{"formula": "reaction Mo(Cp)* → Mo* + (Cp)* on Mo(111)", "xc": "rev-vdW-DF2", "remark": "this method puts whole depositions too far uphill", "energy of reaction with all species adsorbed separately [eV]": 0.50}
{"formula": "4H-SiC(000-1) that is otherwise covered with H", "case": "reaction CH3* → CH2* + H* (decomposition of an adsorbed fragment; the group's H moves to a surface C atom that is two bonds from its site) at two neighbouring top atoms (C-CH3 and bare C), cell cross-section 0.98 nm² parallel to the surface", "xc": "ωB97M-V//r2SCAN+rVV10", "remark": "not checked against measurements", "reaction energy [eV]": -0.21}
{"formula": "reaction Al(N(CH3)2)2(EtCp)* → Al(N(CH3)2)(EtCp)* + N(CH3)2* on Al/Ni-terminated NiAl(110)", "xc": "RPBE//rev-vdW-DF2", "remark": "this method puts whole depositions too far uphill", "energy of reaction with all species adsorbed separately [eV]": -0.07}
{"formula": "clean (0001) surface of ruthenium", "case": "reaction RuO4 → RuO3* + O* at a full inhibitor layer of thiophene (bound by thiophene → C4H4S*; 2.5 per nm²), less one molecule per cell,, cell footprint 1.57 nm²", "xc": "r2SCAN+rVV10", "remark": "not checked against measurements; other bonds change too", "ΔE_r for forming the adsorbed products from the non-interacting reactants [eV]": -4.72}